formula & symmetry & case & theory & volume [Å³ per atom] \\
\hline
L12 Ni$_{3}$Ge & - & - & PET-OMat-S (machine-learned potential) & 11.4 \\
trigonal GaIn$_{5}$P$_{6}$ & P3m1 & +2% (0001) biaxial strain & PET-OMat-S (machine-learned potential) & 26.3 \\